First-principles data

compound; space group; case; functional; remark; result; measured
Hf3TiN4; Pm-3m; +1.2% uniaxial strain along [111]; r²SCAN; -; density of states within about 0.2 eV of the Fermi level 0.357 states/eV per atom; -
In2Sb2S3Te3; Cm; -; PET-OMat-S (machine-learned potential); -; lowest optical phonon at the zone centre (negative if imaginary) -30.80 cm⁻¹; -
titanium(III) oxide; R-3m; at 1.5 GPa; PBE; without LO-TO splitting; highest zone-center phonon 881 cm⁻¹; Ti2O3 (R-3c) at ambient pressure: highest zone-centre phonon 564 cm⁻¹ (298 K, Eg mode, Raman)
cubic vanadium nitride; -; -; TPSS; -; "density of states within about 0.2 eV of the Fermi level 0.808 states/eV per atom; mean Fermi velocity 4.377 10⁵ m/s"; -
MoFeCuZn; P4mm; -; PBEsol; -; magnetic moment 0.60 μB per atom; -
Mo3VSe8; Pmm2; -; r2SCAN+D3(BJ); -; "lattice constant a 3.306 Å; lattice constant b 12.83 Å; lattice constant c 5.737 Å; density 6.624 g/cm³; mean distance to the nearest neighbour 2.506 Å; shortest distance from Se to its first shell of neighbours 2.470 Å"; -
CdMnSe2; P3m1; -; SevenNet-0 (machine-learned potential); -; lowest optical phonon at the zone centre (negative if imaginary) 45.12 cm⁻¹; -
Ca2TiVO6; P4/mmm; -; PBEsol; -; formation energy -2.99 eV per atom; -